Simulation summary

Pd6NiIn5 intermetallic [Immm], (001) surface plane, 6.5 Å slab / BEEF-vdW / mean density of states in a window of roughly ±0.2 eV centred on EF 0.488 states/eV per atom